First-principles data

Crystal  Case  Method  Remark  Result
(Zn, Si) co-doped layered hexagonal Al0.75Sc0.25N with 8.33% Zn and 8.33% Si on the cation sites, layers held flat  stress-free, one quasi-random Al28Sc12Si4Zn4N48 cell  r²SCAN  the same calculation in HSE06 missed its lab check  calculated band-gap energy (counting any defect levels) 2.05 eV
Hf0.5Zr0.5O2 in the polar orthorhombic Pca2_1 structure with La replacing 12.5% and Ti replacing 6.25% of the cations, charge-balanced by vacancies on 3.12% of the O sites  stress-free, one quasi-random Hf13Zr13La4Ti2O62 cell, lowest unconstrained path found for polarization reversal in 32 formula units  HSE06 on r²SCAN+rVV10 geometries  -  calculated band-gap energy (at the transition state) 4.45 eV
wurtzite AlN doped with 33.3% La on the cation sites  (0001) film at +1% biaxial strain, one quasi-random Al32La16N48 cell  GGA-PBEsol  the same calculation in HSE06 missed its lab check  calculated band-gap energy (counting any defect levels) 1.68 eV
zinc and hafnium co-doped AlN, rocksalt phase, at 8.33% and 8.33% of the cation sites, respectively  stress-free, one quasi-random Al40Zn4Hf4N48 cell  r²SCAN+rVV10  the same calculation in HSE06 missed its lab check  calculated band-gap energy (counting any defect levels) 2.64 eV
parallel two-layer stack with GaSe (AbbA sites) below and HfSe2 (CaB sites) above  sites lettered from the bottom, anions in capitals, strained to a common lattice  HSE06 on r²SCAN+rVV10 geometries  not checked against measurements  calculated band-gap energy 1.28 eV
(Y, Al) co-substituted perovskite CaTiO3 (4 Y on Ca sites and 4 Al on Ti sites per 8 formula units)  one quasi-random cell, stress-free, space group P1  HSE06 on r²SCAN+rVV10 geometries  not checked against measurements  calculated band-gap energy 4.36 eV
oxygen-deficient Ba-doped rutile TiO2 (2 Ti-site Ba and 2 O vacancies in 8 f.u.)  lowest arrangement found, stress-free, space group C2  HSE06 on r²SCAN+rVV10 geometries  not checked against measurements; the rutile cell is probably only metastable; the rutile cell is partly reconstructed; functionals give different space groups; the structure is a saddle, not a minimum  calculated band-gap energy 4.65 eV
layered hexagonal (held flat) Al0.67Sc0.33N with Mg on 12.5% of the cation sites and compensating vacancies on 4.17% of the N sites  stress-free, one quasi-random Al26Sc16Mg6N46 cell  HSE06 on r²SCAN+rVV10 geometries  this method missed its lab check  calculated band-gap energy (counting any defect levels) 1.38 eV
HfO2 with the monoclinic P21/c structure, Al acceptors on 6.25% of the cation sublattice, O-site vacancies (1.56%) providing charge compensation  clamped to the polar phase's (001) plane at +2% biaxial strain, in its own lowest orientation, one quasi-random Hf30Al2O63 cell  HSE06 on r²SCAN+rVV10 geometries  not checked against measurements  calculated band-gap energy (counting any defect levels) 5.69 eV
o-HfO2:Zr (Pca2₁, 75% of cations) with the dopants filling successive neighbouring cation planes stacked along [010]  stress-free, Zr24Hf8O64 cell  HSE  -  calculated band-gap energy (counting any defect levels) 5.66 eV
lanthanum-doped Hf0.5Zr0.5O2 in the polar Pca2_1 phase, La on 6.25% of cation sites with compensating V_O on 1.56% of O sites  (001) film at -3% biaxial strain, one quasi-random Hf15Zr15La2O63 cell, uniform polarization reversal with the polar and spacer layers swapping roles  HSE06 on r²SCAN+rVV10 geometries  -  calculated band-gap energy (at the transition state) 5.12 eV
(La, Li) co-doped anatase TiO2 (2 La_Ti + 2 Li_i in 8 f.u.)  lowest arrangement found, stress-free, space group P-1  GGA-PBEsol  not checked against measurements; the anatase cell is partly reconstructed  calculated band-gap energy 2.03 eV
TiO2 (anatase, 16 f.u. cell, 1 Ce in place of Ti)  stress-free, space group C2  HSE06 on r²SCAN+rVV10 geometries  not checked against measurements  calculated band-gap energy 3.64 eV
ZrO2 with the monoclinic P21/c structure, In acceptors on 12.5% of the cation sublattice, O-site vacancies (3.12%) providing charge compensation  stress-free, one quasi-random Zr28In4O62 cell  r²SCAN+rVV10  not checked against measurements  calculated band-gap energy (counting any defect levels) 3.94 eV
wurtzite Al0.67Sc0.33N doped with Ti (6.25% of cation sites), charge-compensated by cation vacancies (2.08% of cation sites)  stress-free, one quasi-random Al28Sc16Ti3N48 cell  r²SCAN  the same calculation in HSE06 missed its lab check  calculated band-gap energy (counting any defect levels) 2.66 eV
stack of MoSe2, WSe2 and WSe2 (bottom to top) in AbA BcB AbA stacking  sites lettered from the bottom, anions in capitals, strained to a common lattice  HSE06 on r²SCAN+rVV10 geometries  not checked against measurements  calculated band-gap energy 1.51 eV
tetragonal (P42/nmc) HfO2 with Gd on 12.5% of the cation sites, Ge on 6.25% of the cation sites and compensating vacancies on 3.12% of the O sites  stress-free, one quasi-random Hf26Gd4Ge2O62 cell  HSE06 on r²SCAN+rVV10 geometries  not checked against measurements; the tetragonal cell is distorted, and is tetragonal only on average; 4f levels left out  calculated band-gap energy (counting any defect levels) 5.86 eV
magnesium-doped HfO2 in the polar Pca2_1 phase, Mg on 9.38% of cation sites with compensating V_O on 4.69% of O sites  stress-free, one quasi-random Hf29Mg3O61 cell  HSE06 on r²SCAN+rVV10 geometries  not checked against measurements  calculated band-gap energy (counting any defect levels) 5.25 eV
anatase phase of TiO2  (100) film at -2% biaxial strain, space group Imma  HSE06 on r²SCAN+rVV10 geometries  not checked against measurements  calculated band-gap energy 3.67 eV
t-phase HfO2 (P42/nmc) with 6.25% Ca (cation-site basis) and 3.12% compensating O vacancies (O-site basis)  clamped to the polar phase's (111) plane at -2% biaxial strain, in its own lowest orientation, one quasi-random Hf30Ca2O62 cell  DFT-LDA  not checked against measurements; the tetragonal cell is distorted, and is tetragonal only on average  calculated band-gap energy (counting any defect levels) 4.00 eV
wurtzite GaN in which Zn replaces 18.8% of the cations and 6.25% of the N sites are left vacant for charge compensation  stress-free, one quasi-random Ga39Zn9N45 cell  r²SCAN  the same calculation in HSE06 missed its lab check  calculated band-gap energy (counting any defect levels) 0.82 eV
erbium-doped HfO2 in the polar Pca2_1 phase, Er on 12.5% of cation sites with compensating V_O on 3.12% of O sites  stress-free, one quasi-random Hf28Er4O62 cell  DFT-LDA  not checked against measurements; 4f levels left out  calculated band-gap energy (counting any defect levels) 3.82 eV
polar orthorhombic (Pca21) Hf0.5Zr0.5O2 with N on 6.25% of the anion sites and compensating vacancies on 3.12% of the O sites  stress-free, one quasi-random Hf16Zr16O58N4 cell, uniform polarization reversal with the polar and spacer layers swapping roles  HSE06 on r²SCAN+rVV10 geometries  -  calculated band-gap energy (at the transition state) 4.31 eV
rock salt AlN with Ca on 12.5% of the cation sites and Si on 12.5% of the cation sites  stress-free, one quasi-random Al36Ca6Si6N48 cell  DFT-LDA  the same calculation in HSE06 missed its lab check  calculated band-gap energy (counting any defect levels) 2.49 eV
tetragonal P42/nmc phase of Hf0.5Zr0.5O2 with Ca on 3.12% of the cation sublattice, 1.56% of O sites vacant for charge compensation and a further 3.12% vacant without compensation  stress-free, one quasi-random Zr16Hf15CaO61 cell  HSE  not checked against measurements; the tetragonal cell is distorted, and is tetragonal only on average  calculated band-gap energy (counting any defect levels) 2.12 eV
wurtzite AlN with Ca on 16.7% of the cation sites and Ta on 8.33% of the cation sites  stress-free, one quasi-random Al36Ca8Ta4N48 cell  HSE  this method missed its lab check  calculated band-gap energy (counting any defect levels) 2.90 eV
monoclinic Hf0.5Zr0.5O2 (P21/c)  clamped to the polar phase's (011) plane at 0% biaxial strain, in its own lowest orientation, one quasi-random Hf16Zr16O64 cell  HSE06 on r²SCAN+rVV10 geometries  not checked against measurements  calculated band-gap energy 5.65 eV
wurtzite Al0.67Sc0.33N doped with 16.7% Ga on the cation sites  (0001) film at -2% biaxial strain, one quasi-random Al24Sc16Ga8N48 cell, lowest unconstrained path found for polarization reversal in 48 formula units  HSE06 on r²SCAN+rVV10 geometries  -  calculated band-gap energy (at the transition state) 4.27 eV
wurtzite Ga0.75Sc0.25N doped with 8.33% Al on the cation sites  stress-free, one quasi-random Ga32Sc12Al4N48 cell, uniform polarization reversal through the layered hexagonal structure  HSE06 on r²SCAN+rVV10 geometries  -  calculated band-gap energy (at the transition state) 2.90 eV
4-layer stack of BN in Ab Ba Ac Ca stacking  sites lettered from the bottom, anions in capitals  rev-vdW-DF2 with spin-orbit coupling  not checked against measurements  calculated band-gap energy 4.17 eV
Ga/Sb co-substituted rutile TiO2 (1 Ga and 1 Sb per 8 f.u., each replacing one Ti)  lowest arrangement found, stress-free, space group Imm2  HSE06 on r²SCAN+rVV10 geometries  not checked against measurements  calculated band-gap energy 3.45 eV
tetragonal P42/nmc ZrO2 with Te substituting 12.5% of the cations  stress-free, one quasi-random Zr28Te4O64 cell  r²SCAN+rVV10  not checked against measurements  calculated band-gap energy (counting any defect levels) 3.48 eV